DFT results

Q: What does r2SCAN give for Mn$_3$Ge [Cmcm]?
A: The formation energy is -0.12 eV per atom.

Q: What does r2SCAN+rVV10 give for SrYF5 [C2/c]?
A: The elongation of the equilibrium shape is 1.13, the flatness of the equilibrium shape is 1.06, the share of the equilibrium shape on its main form of face is 22 %, the mean surface energy of the equilibrium shape is 0.764 J/m², the formation energy of a 5 nm particle is -4.355 eV per atom and the sphericity of the equilibrium shape is 0.93.

Q: What does r2SCAN give for Zr$_2$NiAl$_3$ [R$\bar{3}$m]?
A: The surface energy of the lowest termination of the easiest face is 1.64 J/m² and the work function of the lowest termination of the easiest face is 4.37 eV.

Task: estimate the r2SCAN result for La$_4$Sc$_4$BO$_{11}$ [C2/m].
Answer: density 5.46 g/cm³ and cohesive energy 6.72 eV/atom

Task: estimate the r2SCAN+rVV10 result for Ag$_{13}$Zn$_2$ [P$\bar{1}$].
Answer: elongation of the equilibrium shape 1.03, flatness of the equilibrium shape 1.01, share of the equilibrium shape on its main form of face 7 %, mean surface energy of the equilibrium shape 1.218 J/m² and formation energy of a 5 nm particle 0.197 eV per atom

Task: estimate the HSE06 result for Ba2TbSbO6 [Fm-3m] (remark: 4f levels left out).
Answer: calculated band gap 5.66 eV

Q: What does G₀W₀@r2SCAN give for KAg$_2$AsSe$_4$ [I$\bar{4}$2m]?
A: The calculated band gap by G0W0 is 0.84 eV.

Q: What does r2SCAN+rVV10 give for the CsCl-type LaZn(110) surface?
A: The work function is 2.97 eV.